- manganese titanium oxide (MnTiO$_{4}$) (space group I4$_{1}$md, #109): DFT (r2SCAN) K$_{0}$ 242 GPa
- GeVO$_{4}$ (space group P$\bar{1}$, #2): r2SCAN+DMFT at 600 K, paramagnetic largest instantaneous local magnetic moment along one axis from DMFT 1.52 Bohr magnetons, maximum persistent local magnetic moment along one axis in the paramagnetic state (DMFT) 0.96 Bohr magnetons
- calcium zinc oxide (CaZn$_{2}$O$_{3}$) (space group Pmn2$_{1}$, #31): DFT (r2SCAN) formation enthalpy -2.1 eV atom⁻¹
- intermetallic Co$_{3}$Bi (space group P2$_{1}$/c, #14): r2SCAN+rVV10 largest local moment 1.95 Bohr magnetons, magnitude of the spin polarisation P at the Fermi energy 49 %
- MnPd2Zn (space group Pmma): DFT (r2SCAN) transport spin polarization for the optimal current direction 25 %, max. AM spin splitting 1.17 eV, avg. altermagnetic splitting ΔE$_{avg}$ 0.124 eV, energy of the lowest non-altermagnetic order relative to the lowest altermagnetic order 8.5 meV per magnetic atom
- intermetallic MnCoBe$_{4}$ (space group P6$_{3}$mc, #186): DFT (r2SCAN) magnetization M 0.7 μB/atom
- L10 CoPt (space group P4/mmm, #123), double counting: fixed, kelvin: 600: PBEsol+DMFT at 600 K with a fixed double counting, paramagnetic E$_{g}$ (DMFT, paramagnetic) 0.0 eV, DMFT mass enhancement 1/Z 3.00, coefficient of the T-linear electronic heat capacity per formula unit in DMFT 41.9 mJ/(mol K²), maximum persistent local magnetic moment along one axis in the paramagnetic state (DMFT) 1.40 Bohr magnetons, largest instantaneous local magnetic moment along one axis from DMFT 1.84 Bohr magnetons; vs observed: CoPt (phase not stated): band gap = 0 eV (metallic, no gap)
- calcium ruthenium oxide (Ca$_{2}$RuO$_{5}$) (space group C2/c, #15): DFT (r2SCAN) mean atomic volume 13 Å^3/atom
- PbSn$_{6}$GeS$_{8}$ (space group Cm, #8): r2SCAN+rVV10 volumetric mass density 5.33 g/cm^3, energy above the convex hull of competing phases 22 meV per atom, cohesive energy 3.78 eV atom⁻¹
- strontium manganese arsenide (SrMn$_{2}$As$_{2}$) (space group I4/mmm, #139), (103) face: DFT (r2SCAN) surface energy per unit area 0.6 J m⁻²
- holmium oxybromide (space group Pmmn, #59): hybrid DFT (HSE06) (remark: 4f levels left out) computed E$_{g}$^dir 5.72 eV
- BiMnO(BO3) (space group Pnma): r2SCAN+U largest local moment 4.14 Bohr magnetons, magnetization 0.00 T, magnetic energy difference ΔE = E$_{other}$ − E$_{FM}$ (lowest-energy other order) -23 meV per magnetic atom